HSE predicts that BaCa2MnPHF4 in R3m has a calculated E$_{g}$ of 2.7 eV. r2SCAN+U+rVV10 predicts that VWO$_{5}$ in P4/n has a site magnetic moment (max.) of 0.69 Bohr magnetons, a μ_0M_s of 0.00 T and an E(lowest non-FM order) − E(FM) of -4.7 meV per magnetic atom. r2SCAN+rVV10 gives Ga$_{2}$C in C2 a calculated density of 5.41 g/cm³, a formation energy with respect to competing phases of 30 meV atom⁻¹, a cohesive energy (E$_{coh}$) of 4.56 eV/atom and a DOS(E$_{F}$) of 0.12 per eV per atom. r2SCAN+rVV10 gives the (103) surface of BeCdSn2As4 in I-42m a surface energy per unit area of 0.9 J/m^2. a study of an altermagnet's splitting in HSE06 (with r2SCAN+U's k-mesh correction) predicts that CuNiO$_{2}$ in I4$_{1}$/amd (remark: from a coarse k-mesh) has a mean altermagnetic spin-splitting energy calculated with the HSE06 hybrid functional of 0.061 eV. HSE predicts that Ca$_{2}$Al$_{5}$F$_{19}$ in C2/m has a calculated minimum direct energy gap of 9.35 eV. r²SCAN predicts that Sc$_{2}$TiAl in Cmcm has a formation enthalpy of -0.3 eV/atom. r²SCAN predicts that BaAu2NbS4 in P-1 has a formation enthalpy of -1.0 eV/atom. r2SCAN+rVV10 gives Pt3SnSe6 in P3m1 (no spin) an average volume per atom of 22 Å3/atom. r2SCAN+rVV10 gives Ru$_{2}$IrO$_{7}$ in P4$_{2}$/mmc a calculated E$_{g}$ of 0.0 eV. r²SCAN gives K$_{2}$ZrCl$_{3}$F$_{3}$ in P-3 a net spin moment of 0.0 μB/atom. GGA-PBEsol gives HfFeCoH3 in C2 a B$_{0}$ of 174 GPa. r2SCAN+U gives TaMo2O6 in P-421m a calculated density of 7.30 g/cm³ and a formation energy with respect to competing phases of 5 meV atom⁻¹. r²SCAN predicts that the zirconia (100) surface in C2/m has an ionization potential (IP) of 7.6 eV. HSE predicts that La$_{4}$Ti$_{2}$ReO$_{12}$ in R-3 has a formation enthalpy of -3.2 eV/atom. r2SCAN+U gives Cs$_{23}$Ca$_{3}$GdNi$_{4}$F$_{48}$ in Cm (remark: the magnetic order is undecided) a site magnetic moment (max.) of 6.84 Bohr magnetons, a μ_0M_s of 0.05 T and an E(lowest non-FM order) − E(FM) of 0.0 meV per magnetic atom.